Calculated properties

We ran r2SCAN+D3(BJ) on a neutral vacant Rb site in tetragonal F5 Na1 Nb1 O1 Rb2 (I4mm, tetragonal) (supercell size: 30 atoms, reference: pure elements) and found that its E_f is 1.44 eV.
We ran r2SCAN on a neutral Sn-on-Cu antisite (site 5 of 5) in trigonal Au1 Bi3 Cu5 Sn3 (P3m1, trigonal) (supercell size: 36 atoms, reference: pure elements) and found that its E_f is 0.79 eV.
We ran PBEsol on a neutral vacant W site (next to 6 Mo and 2 Nb) in orthorhombic Mo5 Nb1 W6 (Immm, orthorhombic) (supercell size: 24 atoms, reference: pure elements) and found that its E_f is 3.31 eV.
We ran optPBE-vdW on a neutral vacant Zr site (next to 6 Al, 7 Ni and 1 Pd) in trigonal Al2 Ni3 Pd1 Zr2 (P3m1, trigonal) (supercell size: 32 atoms, reference: pure elements) and found that its E_f is 3.89 eV.
When a neutral vacant Au site in rhombohedral Au1 Br1 Ca2 O2 (R-3m, rhombohedral) (supercell size: 24 atoms, reference: pure elements) is calculated with HSE06 (remark: doubtful: it includes the strain energy of another functional's geometry), the E_f is 2.53 eV.
We ran r2SCAN on a neutral vacant Ca site (next to 1 Ca, 3 La and 12 Zn) in trigonal Ca3 La1 Zn8 (P3, trigonal) (supercell size: 36 atoms, reference: pure elements) and found that its E_f is 0.95 eV.
We ran HSE06 on a neutral Mo-on-Bi antisite in rhombohedral Bi1 F6 Mo1 (R-3, rhombohedral) (supercell size: 32 atoms, reference: pure elements) (remark: doubtful: it includes the strain energy of another functional's geometry) and found that its E_f is -0.35 eV.
When a neutral interstitial N atom in tetragonal Al5 Pd1 (I4/mcm, tetragonal) (supercell size: 48 atoms, chemical potential limit: Al-rich) is calculated with LDA (remark: doubtful: it includes the strain energy of another functional's geometry), the E_f is -2.41 eV.
We ran PBEsol on a neutral vacant In site (site 3 of 4) in trigonal Ag5 Au3 In4 (P3m1, trigonal) (supercell size: 48 atoms, reference: pure elements) and found that its E_f is 0.11 eV.
We ran r2SCAN on a neutral N-on-P antisite in orthorhombic B3 N2 P1 (C222, orthorhombic) (supercell size: 24 atoms, reference: pure elements) and found that its E_f is -2.56 eV.
When a neutral vacant In site (site 2 of 2) in rhombohedral Hf1 In2 Mn1 O6 (R3, rhombohedral) (supercell size: 40 atoms, reference: pure elements) is calculated with HSE06 (remark: doubtful: it includes the strain energy of another functional's geometry), the E_f is 4.63 eV.
When a neutral vacant Se site (site 3 of 3) in a sheet of Hf1 S1 Se3 Sn1 (supercell size: 24 atoms, reference: pure elements) is calculated with PET-OMat-S+D3(BJ) (machine-learned potential), the E_f is 1.13 eV.
We ran PBEsol on a neutral interstitial He atom in monoclinic Au1 Na1 Se2 (P21/c, monoclinic) (supercell size: 32 atoms, reference: pure elements) and found that its E_f is 0.73 eV.
When a neutral Mg-on-Sr antisite in SrMg2Ag2Sn2 (R-3m) (28-atom cell, from the pure elements) is calculated with HSE06 (remark: doubtful: it includes the strain energy of another functional's geometry), the E_f is 2.20 eV.
We ran r2SCAN+SOC on a neutral vacant Ti site in trigonal Pt1 Te4 Ti1 (P-3m1, trigonal) (supercell size: 24 atoms, reference: pure elements) (remark: doubtful: it includes the strain energy of another functional's geometry) and found that its E_f is 3.21 eV.
We ran r2SCAN on a neutral vacant Ga site (site 6 of 6) in triclinic Al1 As4 Ga6 Sb3 (P1, triclinic) (supercell size: 28 atoms, reference: pure elements) and found that its E_f is 2.89 eV.
When a neutral interstitial Cu atom in tetragonal Al6 Ga1 N8 Y1 (P-42m, tetragonal) (supercell size: 32 atoms, reference: pure elements) is calculated with mBEEF (remark: doubtful: it includes the strain energy of another functional's geometry), the E_f is 6.14 eV.
When a neutral Mg vacancy (site 2 of 2) in Mg3Hf2TaN6 (C2/m) (36-atom cell, from the pure elements) is calculated with r2SCAN, the E_f is 1.96 eV.
We ran PET-MAD-S 1.6 (machine-learned potential) on a neutral Pt vacancy (site 4 of 4) in Sc2HfPt9 (P4/mmm) (24-atom cell, from the pure elements) and found that its E_f is 1.87 eV.
When a neutral Co-on-Mn antisite in tetragonal Co3 Ga2 Ir1 Mn2 (P-4m2, tetragonal) (supercell size: 32 atoms, reference: pure elements) is calculated with r2SCAN, the E_f is 0.21 eV.
We ran vdW-DF on a neutral vacant Ag site in monoclinic Ag1 Cl3 K1 (C2/c, monoclinic) (supercell size: 30 atoms, reference: pure elements) (remark: doubtful: it includes the strain energy of another functional's geometry) and found that its E_f is 2.30 eV.
We ran r2SCAN on a neutral vacant O site (site 2 of 2) in tetragonal Ge2 O8 Sc1 Ta1 (I-4, tetragonal) (supercell size: 24 atoms, reference: pure elements) and found that its E_f is 4.04 eV.
We ran HSE06 on a neutral vacant Al site (next to 6 Al, 2 Au and 6 Pd) in monoclinic Al6 Au1 Pd5 (P2/m, monoclinic) (supercell size: 24 atoms, reference: pure elements) (remark: doubtful: it includes the strain energy of another functional's geometry) and found that its E_f is 1.53 eV.
We ran LDA on a neutral Na-on-Tl antisite in Na2LiTlCl6 (R3) (40-atom cell, from the pure elements) (remark: doubtful: it includes the strain energy of another functional's geometry) and found that its E_f is 1.22 eV.